Calculated properties

With SevenNet-l3i5 (machine-learned potential), we obtain for La4Se3SO4 in Cm, no. 8 a heat of formation of -2.63 eV per atom. Calculations on ordered Sb2Se1.5Te1.5 in Immm, no. 71 with BLYP (remark: doubtful: it includes the strain energy of another functional's geometry) yield a heat of formation of 0.08 eV per atom. In experiments on HfO2 (phase not stated), the formation enthalpy is -273.6 kcal/mol (298.15 K, combustion calorimetry). With PBEsol, we obtain for HfO2 in P4/nbm, no. 125 a heat of formation of -3.51 eV per atom. Calculations on Ta4NbW3Ir2 in Amm2, no. 38 with HSE06 yield a heat of formation of -0.32 eV per atom.